Calculated properties

r2SCAN+rVV10 gives chromium-doped zinc blende GaN, 16.7 at.% on the cation sublattice (stress-free, Ga40Cr8N48 SQS supercell, one configuration) (remark: not checked against measurements) a lattice constant a of 4.494 Å.
RPBE//rev-vdW-DF2 gives SiF3CH3* → SiF2CH3* + F* on Si-terminated HfSi(210) (b < c < a) (remark: DFT didn't follow the whole path) an activation barrier from the adsorbed reactant of 0.66 eV and an energy of the transition state relative to the gas-phase reactant of 0.66 eV.
r2SCAN + Kubo-Greenwood on PBEsol geometries predicts that zinc atoms randomly occupying iridium lattice sites in Ir (iridium) (Fm-3m) (12.0 defects per 100 lattice sites, static lattice, directionally averaged) has a residual resistivity of 50.3 μΩ cm and a residual resistivity per defect concentration of 4.2 μΩ cm per % of sites.
r2SCAN+rVV10 on rev-vdW-DF2 geometries gives an ordered monolayer of the carboxylic acid C3H6O2 (R-COOH → RCOO* + ½ H2, R = ethyl) on bare Au(111) substrate (3.92 molecules per square nanometre, with 2 in the computational cell) (remark: not checked against measurements; without the herringbone reconstruction) a reaction energy per molecule (from the uncoated surface and the gas, negative if favourable) of 0.05 eV and a work function of the uncoated surface of 5.30 eV.
r2SCAN+rVV10 predicts that a top Hf atom (originally bonded to 6 F; already out on the surface, 6.3 Å from its lattice site) carrying 1 CO on fluorinated (-111) surface of monoclinic HfO2 with 18.3 F atoms per nm² (rebuilt surface structure, A_cell = 1.31 nm²) (remark: a state may be metastable; the surface has many rebuilt forms, and lower ones may exist; the surface is metastable, as it has a lower form) has a Bader charge of the Hf atom of 2.85 e, a total Bader charge of the ligands of 0.08 e, an outward displacement of the Hf atom of -0.19 Å, a length of the Hf atom's shortest bond to the surface of 2.00 Å and a number of the Hf atom's remaining bonds to the surface of 3.
r²SCAN predicts that Au on N's site in TiTaN2 (I41/amd) (an ordered alloy) has a Bader charge of Au of -1.05 e, a magnetic moment of Au of 0 μB, a relaxation volume of 17.5 Å³, a shortest Au-Ti distance of 2.38 Å, a shortest Au-Ta distance of 2.48 Å and a shortest Au-N distance of 2.91 Å.
r2SCAN on HSE06 geometries predicts that N-site S neighboring Al-site Ge (SN–GeAl) in AlN (aluminum nitride) (charge -1, spin 1/2, about Cs symmetry, nucleus: Al with 4 N at 1.86 to 1.91 Å, 4.79 Å from the atom with the most spin, mean of 3 alike) (remark: the sign means little, as η is near 1) has a quadrupole coupling eQVzz/h of ²⁷Al of -2.36 MHz.
r2SCAN on r2SCAN+rVV10 geometries predicts that a surface O atom (bonded to H and Si, and to V of the adsorbate; level with the adsorbate-free surface's top heavy atom) beside the adsorbed product of the step O-VO(OiPr)2* + H → O-VO(OiPr)* + iPrOH (earlier: VO(OiPr)3 binds at O-H and loses OiPr as iPrOH) on α-cristobalite SiO2(101) surface with 4.9 single silanol groups per nm² (areal coverage of 0.61 per square nanometer) (remark: the product may have lower forms) has a Bader charge of O (ground state) of -1.46 e and a Bader charge of O (with the core hole, counting its charge) of -0.94 e.
r2SCAN+rVV10 predicts that one In adatom on TiN(111) fully covered with NH at the bulk-continuation N sites (remark: this method missed its lab check on barriers; an idealized termination) has a hopping diffusion barrier in the easiest direction of 0.255 eV.
r2SCAN molecular dynamics predicts that the recoil ejection of Sr from the surface of bare tetragonal SrTiO3(001), SrO-ended (T = 0 K, cell area A = 1.21 nm², outward recoil ⊥ surface, Sr bound to 8 substrate O atoms, height −0.19 Å relative to the topmost atom) (remark: not checked against measurements) has an outward kinetic energy left to the Sr once it has escaped (estimated after a recoil of 11.77 eV) of 0.29 eV, an outward kinetic energy left to the Sr once it has escaped (estimated after a recoil of 12.42 eV) of 0.84 eV and an outward kinetic energy left to the Sr once it has escaped (estimated after a recoil of 15.75 eV) of 4.03 eV.
r2SCAN-D4//ωB97X-D3(BJ) predicts that gaseous MnCp(CO)(PF3) (name: carbonyl(cyclopentadienyl)(trifluorophosphine)manganese) (remark: not checked against measurements) has an anion vertical detachment energy of 2.16 eV.
G0W0@ωB97X-D3(BJ)//ωB97X-D3(BJ) predicts that gaseous Pb(OH)3 (name: trihydroxolead) (remark: not checked against measurements) has a binding energy of occupied level 7 (counted from the highest, with levels of like energy grouped) of 13.9 eV, a binding energy of occupied level 8 (counted from the highest, with levels of like energy grouped) of 14.3 eV, a binding energy of occupied level 9 (counted from the highest, with levels of like energy grouped) of 15.9 eV, a binding energy of occupied level 10 (counted from the highest, with levels of like energy grouped) of 17.6 eV, a binding energy of occupied level 11 (counted from the highest, with levels of like energy grouped) of 18.0 eV and a binding energy of occupied level 12 (counted from the highest, with levels of like energy grouped) of 29.7 eV.
one-shot HSE06 on r2SCAN+rVV10 orbitals and geometries gives a freestanding (111)-oriented ZrO2 thin film 6 cation layers thick, cut from the ferroelectric orthorhombic Pca2_1 phase (polar axis c, with 1 × (OH⁻ added on the positive face and H⁺ added on the negative face), doped with 1 Al for Zr and 1 interstitial H per 46 Å² cell, dopants in the outermost cation layer at the polarization's positive face) (remark: the same calculation in r2SCAN+rVV10 missed its lab check) a segregation energy from the film's middle (negative if favorable) of -1.293 eV per Al.
HSE06 on r2SCAN geometries gives silicon-doped BP (F-43m) with a dopant concentration of 6.7×10²⁰ atoms/cm³ (1.56% of the boron replaced) (neutral dopants on a regular lattice, r2SCAN cell of the dopant-free crystal, SOC off) (remark: not checked against measurements) a number of free electrons per dopant of 1 and a calculated band gap of the undoped host of 1.963 eV.
G0W0@ωB97X-D3(BJ)//ωB97X-D3(BJ) gives gaseous GaH2(NEtMe) (name: (ethylmethylamido)dihydridogallium) (remark: not checked against measurements) a binding energy of occupied level 14 (counted from the highest, with levels of like energy grouped) of 25.8 eV and a binding energy of occupied level 15 (counted from the highest, with levels of like energy grouped) of 27.5 eV.
PBEsol ΔSCF on r2SCAN+rVV10 geometries predicts that a C atom (bonded to H and 2 C; C-C 1.36 to 1.42 Å; one of 2 alike) of intact adsorbed HfCp(NMe2)3 on pristine β-Si3N4(0001) (areal coverage of 0.67 per square nanometer) (remark: not checked against measurements; the surface is metastable, as it has a lower form; partly dissociated, with a bond stretched by over 18%; at best metastable, as a reacted form is lower) has a core-level C 1s binding-energy shift (relative to C bonded to H, 2 C and Hf in gaseous HfCp(NMe2)3) of -0.03 eV.
r²SCAN gives an O vacancy holding one H in amorphous In-Nb oxide (In:Nb = 5:1) (charge +1, with H bonded to In at 1.78 Å, Nb at 2.23 Å, and 2.58 Å from the nearest O) (remark: a learned potential made the glass; this method's wavenumbers just missed their lab check) a highest harmonic wavenumber of H of 1605 cm-1 and a Bader charge of H of -0.43 e.
HSE gives a-In-Ga-O (In:Ga = 2:1) containing an O_i defect (site where the defect resides as a peroxide in charge state 0, first O coordinated by In (2.18, 2.23, 2.26 Å), second O by In (2.17, 2.43, 2.56 Å)) (remark: a learned potential made the glass; not checked against measurements, and a related check on crystals missed; the RPA puts such levels lower in energy; one site in one model) a transition level below conduction band (0/-2) of 1.00 eV.
r2SCAN+rVV10 gives the reaction CH3* → CH2* + H* (decomposition of an adsorbed fragment; the group's H moves to a surface N atom that is three or more bonds from its site, and its C atom bonds to a surface In atom that is two bonds from its site) at two bonded surface atoms (In-CH3 and N-H) on otherwise clean InN(10-10) (1.61 nm² cell) (remark: not checked against measurements) a reaction energy of 0.17 eV and a reaction energy (to the product, at the best site found) of -0.75 eV.
GGA-PBEsol predicts that the band of the C-C stretch of CH bonded to two C (mixed with the bend of CH bonded to two C; the highest in wavenumber of 4 such; 2 modes per cell) at the reacting site after the step Si-H* + SiPh(OMe)3 → Si-SiPh(OMe)2* + MeOH on H/Si(100)-(2×1) at 1 ML coverage (one H on each dimerized Si) (A_cell = 1.2 nm²) (remark: the product may have lower forms) has a harmonic wavenumber (intensity-weighted mean) of 1592 cm-1.
r²SCAN predicts that an O vacancy near the interface of orthorhombic HfO2(100) on amorphous SiO2 (4.6 Å into the amorphous SiO2 from interface 2, at a site bonded to 2 Si, Fermi level at the VBM of orthorhombic HfO2, against O2 molecules) (remark: one site in one model; not checked against measurements) has a formation energy (charge +1) of 5.34 eV and a formation energy (charge 0) of 5.39 eV.
LAK on r2SCAN geometries gives an O atom (bonded to 2 Ga and 1 Zn; 3.30 Å from the defect) at an O vacancy holding two H (charge 0; as two H on metals; the missing O was bonded to 3 Ga; nearest metals Ga at 1.7 Å, Ga at 1.9 Å, Ga at 2.1 Å, Zn at 2.9 Å and Ga at 3.0 Å) in amorphous Ga-Zn-O with Ga:Zn = 5:1 (remark: such values missed their lab check; a learned potential made the glass) a quadrupole coupling C_Q of ¹⁷O of 4.27 MHz.
RPBE on r2SCAN geometries predicts that Y migration by the vacancy mechanism in TiSi2 (Cmcm) (on Ti's site, paired with a vacancy of Ti, axes a < c < b) (remark: not checked against measurements; an upper bound; activation energies built on it missed their lab check) has a migration barrier (within the (010) plane) of 5.23 eV, a upper bound on the migration barrier (in all three dimensions) of 6.11 eV and a top of the highest hop in which the guest moves (above the lowest guest-vacancy pair) of 4.62 eV.
GGA-PBEsol gives rock salt Zn0.67Mg0.33O with Sc on 8.33% of the cation sites and compensating vacancies on 4.17% of the cation sites (stress-free, one quasi-random Zn26Mg16Sc4O48 cell) (remark: not checked against measurements) a lattice constant a of 4.261 Å.